PtAl (space group P213), free-standing 3.9 nm thick (100) film, 32 atomic layers, both faces Al/Pt-terminated and cut 0.92 Å above the next Al/Pt layer
functional: RPBE on rescaled r2SCAN geometries
remark: not checked against measurements
energy per atom relative to the bulk crystal at 0 K: 0.058 eV per atom
surface excess energy based on nominal area at 0 K: 1.22 J/m2

IrSi (space group Pnma), Sb on Ir's site
functional: RPBE on r2SCAN geometries
remark: not checked against measurements
defect formation energy of dissolved Sb, chemical potentials fixed by bulk Sb and bulk Ir: 2.92 eV

beta-trisilicon tetranitride (space group #176), defect pair of a Si-on-N antisite defect and a substitutional Ti impurity at the Si site, charge 0, spin 1/2, on the N site with 3 Si at a mean 1.73 Å, about Cs symmetry, nucleus: Si with 3 N at 1.73 to 1.82 Å and 1 Ti at 2.32 Å, 2.32 Å from the atom with the most spin
functional: r2SCAN on HSE06 geometries
remark: the isotropic part lacks core polarization
Si-29 contact hyperfine constant: 71.4 MHz
silicon-29 dipolar hyperfine coupling constant (A∥ − A_iso)/2: 3.27 MHz

w-aluminium nitride, defect pair of a substitutional Zr impurity at the Al site and the N self-interstitial, charge -1, spin 1/2, about C1 symmetry, nucleus: Al with 4 N at 1.78 to 1.92 Å, 1.78 Å from the atom with the most spin
functional: DD-PBE0 on HSE06 geometries
remark: this charge is never the stable one
²⁷Al nuclear quadrupole coupling constant (NQCC): 9.77 MHz
local spin population from Voronoi analysis: 0.010 electrons

SnO2 glass, reaction Sn-O + NH3 → Sn-NH2 + H-O of one molecule with one Sn-O bond, one typical site: 2.12 Å bond, attacked Sn with 6 O neighbors, leaving O with 4 Sn neighbors, angles to the bond 95°, 100° and 117°
functional: transition-state theory on r2SCAN+rVV10
remark: not checked against measurements; a learned potential made the glass; other bonds change too; the search is unsure in glasses with a metal; no tunnelling or back reaction
log10 of the number of reactions per bond per second at 400 °C when equilibrated with the gas at 1 bar: -16.0
log10 of the number of reactions per bond per second at 900 °C when equilibrated with the gas at 1 bar: -7.4

ScBr3* dissociation into ScBr2* + Br* on ScSi(010) (Sc/Si termination, c < a < b setting)
functional: RPBE//rev-vdW-DF2
ETS − EIS, with the adsorbed reactant as initial state: 0.61 eV
apparent activation energy relative to the gas-phase reactant: -2.23 eV

amorphous Ga-Zn mixed oxide with a molar Ga-to-Zn ratio of 5:1, O atom (of a hydroxyl; neighbours Ga at 1.89 Å (which has 5 O), Ga at 1.90 Å (5 O); H at 1.004 Å; 1.0 Å from the defect) at interstitial H (charge +1; as a hydroxyl; nearest metals Zn at 2.4 Å, Ga at 2.6 Å, Ga at 2.6 Å, Zn at 2.8 Å and Zn at 2.8 Å)
functional: r2SCAN with half a core hole
remark: such values missed their lab check; a learned potential made the glass
ΔE_onset (O K-edge XAS, relative to the same atom without the defect): 1.83 eV
O K-edge NEXAFS centroid shift referenced to the same atom without the defect: 1.49 eV

ordered GeSe0.25S0.75 (space group #2), substitutional Ir impurity at the Ge site, ordered alloy, 2i, first shell of 2 S plus 1 Se averaging 2.48 Å, optimal growth conditions for this defect, elemental-referenced chemical potentials -1.48 eV for Ir and 0 eV for Ge
functional: r2SCAN+rVV10 with HSE06 band edges
remark: not checked against measurements
charge-state +1 formation energy (EF at the VB maximum): 1.82 eV
charge-state 0 formation energy (EF at the VB maximum): 2.43 eV
charge-state -1 formation energy (EF at the VB maximum): 3.18 eV
charge-state -2 formation energy (EF at the VB maximum): 4.30 eV
charge-state -3 formation energy (EF at the VB maximum): 5.51 eV
midgap formation energy: 2.37 eV

RuAl (space group Pm-3m), Nb migration by the vacancy mechanism, on Al's site, paired with a vacancy of Al
functional: r2SCAN meta-GGA
remark: this method missed its lab check; the vacancy wasn't relaxed in its final electronic state
diffusion activation energy at constant vacancy concentration: 3.91 eV

rutile germanium oxide (space group #136), S in an interstitial position, in the lowest-lying minimum on its diffusion path
functional: r2SCAN meta-GGA
remark: a rival form or path lies close; not checked against measurements
lowest eigenvalue of the elastic dipole tensor in charge state 0 (positive for lattice expansion): 18.2 eV
intermediate principal elastic dipole component, charge 0 (sign convention: positive = expansive): 27.4 eV
maximum eigenvalue of the elastic dipole tensor Pij for q = 0 (positive = expansive): 54.1 eV

cubic Y2O3 (space group Ia-3), N on O's site next to N on O's site, charge +2, spin 1, about C2 symmetry, nucleus: Y with 4 O at 2.18 to 2.21 Å and 2 N at 2.36 Å, 2.36 Å from the atom with the most spin
functional: HSE06 hybrid DFT
remark: the isotropic part lacks core polarization
⁸⁹Y principal hyperfine coupling constant (smallest in magnitude): 1.89 MHz
intermediate-magnitude principal value of the ⁸⁹Y hyperfine tensor: 11.3 MHz
⁸⁹Y principal hyperfine coupling constant (largest in magnitude): 12.2 MHz

vacancy-compensated Ga-doped Pca2₁ ZrO2, Ga on 6.25% of cation sites and vacancies on 1.56% of O sites, Zr30Ga2O63 SQS supercell, one configuration, matched to the polar phase's (111) plane at +2% biaxial strain, own lowest-energy orientation
functional: GGA-PBEsol
remark: not checked against measurements
smallest of the three pseudocubic lattice parameters: 5.073 Å
intermediate pseudocubic lattice parameter: 5.088 Å
max(apc, bpc, cpc): 5.294 Å

the gas-phase silylation SiH2I2 + Si2Cl6 → SiH2ISiCl3 + SiCl3I
functional: PW6B95-D3(BJ)//ωB97X-D3(BJ)
remark: not checked against measurements
ΔrH(298 K): 2.5 kJ/mol

wurtzite Al0.67Sc0.33N(0001) thin-film capacitor with its top and bottom Mo(110) electrodes shorted together, 8 cation planes thick, ordered alloy with zigzag chains of the rarer cation, bcc Mo strained to fit the film, single domain, with In in place of all the outermost cations at its top interface, at the bottom electrode
functional: r2SCAN+rVV10
remark: this method missed its lab check; an interface reacted; includes any change in the interface's bonding
change in the interfacial barrier EC − EF on ferroelectric switching (P away from minus toward the electrode): -0.49 eV
effective screening length of the electrodes: -0.020 Å

AlSb (F-43m) with Sn on 1.56% of the Al sites (2.7×10²⁰ cm⁻³), periodic array of neutral dopants, at the undoped r2SCAN+rVV10 lattice, no spin-orbit coupling
functional: TASK on r2SCAN geometries
remark: not checked against measurements
height of the L valley above the bottom of the conduction band in the pure host: 0.373 eV
change from undoped to doped in the band-edge-referenced energy of the L conduction valley: -0.006 eV
energy separation of the Γ valley from the lowest conduction band minimum in the undoped crystal: 0.956 eV
Γ-valley energy relative to the conduction band edge (doped minus undoped): -0.027 eV

shorted capacitor of tetragonal (P4mm) BaTiO3 (001) between Ru(0001) electrodes, 11 cation planes thick, ending in TiO2, hcp Ru strained to fit the film, abrupt single-domain model
functional: TASK on r2SCAN+rVV10 geometries
remark: the same calculation in HSE06 missed its lab check; carriers spilled into the film in r2SCAN+rVV10, so barriers and fields reflect a pinned band edge, not the interface
electron Schottky barrier height with polarization pointing away from the interface: 0.10 eV
electron barrier height for polarization directed toward the interface: -0.27 eV
EF − EV at the interface that the polarisation points away from: 2.49 eV
hole injection barrier at the electrode to which the polarization points: 2.87 eV

the gas-phase protolysis SiHCl3 + PH3 → PH2SiCl3 + H2
functional: transition-state theory with Eckart tunneling on ωB97M-V//ωB97X-D3(BJ)
remark: this method missed its lab check on rates
log10 of the high-pressure-limit rate constant (cm³ molecule⁻¹ s⁻¹) at 100 °C: -46.3
log10 of the high-pressure-limit rate constant (cm³ molecule⁻¹ s⁻¹) at 200 °C: -39.7
log10 of the high-pressure-limit rate constant (cm³ molecule⁻¹ s⁻¹) at 300 °C: -35.1
log10 of the high-pressure-limit rate constant (cm³ molecule⁻¹ s⁻¹) at 400 °C: -31.9

Zn2SnO4 (P4122) with Mo at 3.1×10²¹ cm⁻³ on 12.5% of Zn sites, neutral dopants periodically arranged on sites with 6-fold oxygen coordination, undoped lattice constants from r2SCAN, SOC omitted
functional: TASK on r2SCAN geometries
remark: not checked against measurements
change in CBM energy due to doping, with the host atom cores as reference: -0.134 eV
unfolded spectral weight of the conduction band minimum: 97 %
Mo contribution to the conduction band minimum: 2.0 %
conduction band edge spin splitting (minority minus majority): 0.094 eV

gaseous SiH2(PH3), name: dihydrido(phosphine)silicon
functional: G0W0@ωB97X-D3(BJ)//ωB97X-D3(BJ)
ionization energy of occupied level 1, counted from the highest, degenerate levels grouped: 8.1 eV
ionization energy of occupied level 2, counted from the highest, degenerate levels grouped: 11.2 eV
ionization energy of occupied level 3, counted from the highest, degenerate levels grouped: 11.5 eV
ionization energy of occupied level 4, counted from the highest, degenerate levels grouped: 15.1 eV
ionization energy of occupied level 5, counted from the highest, degenerate levels grouped: 16.6 eV

Pt_3/1T-PtSe2 (monolayer), adsorbed without reacting with the surface
functional: r2SCAN+rVV10
remark: this method missed its lab check; rests on an intact structure that is metastable against reacting with the surface
flat-lying to heaped or upright conversion energy: 0.19 eV

Zn2SnO4 (dizinc stannate) (space group #91), substitutional La impurity at the Sn site
functional: r2SCAN meta-GGA
remark: this charge state isn't settled
La–O nearest-neighbour bond length for charge +1: 2.27 Å
distance of the La atom from the lattice site, charge +1: 0.43 Å

hexagonal gallium mononitride, defect pair of a substitutional B impurity at the Ga site and Be in an interstitial position, charge +1, spin 1/2, about Cs symmetry, nucleus: Ga with 4 N at 1.91 to 2.11 Å and 1 Be at 2.54 Å, 3.45 Å from the atom with the most spin, mean of 2 alike
functional: HSE06 hybrid DFT
remark: this charge is never the stable one
CQ(⁶⁹Ga): 40.8 MHz
quadrupole asymmetry parameter: 0.26
local spin population from Voronoi analysis: 0.006 electrons
integrated s spin density inside the atomic PAW sphere: 0.001 electrons
integrated p spin density inside the atomic PAW sphere: 0.001 electrons
d contribution to the site's PAW-sphere spin magnetisation: 0.002 electrons

bond cleavage in CH3OH* yielding CH2OH* and H* on the (111) facet of Rh after preadsorption of 1.9 C5H4Et per nm², simulation cell of 1.57 nm² in the surface plane
functional: optB88-vdW//rev-vdW-DF2
remark: not checked against measurements
reaction energy with each species adsorbed separately: 0.08 eV

Si/Nb(110) (single adatom)
functional: r2SCAN+rVV10
distance to the closest Nb atom at the energetically most favorable site: 2.47 Å
perpendicular height over the clean surface's highest atom, in the most favorable site: 1.60 Å
Bader charge at the most stable site: -0.78 e
abs(ms) of the adatom from Hirshfeld partitioning, lowest-energy adsorption site: 0.00 μ_B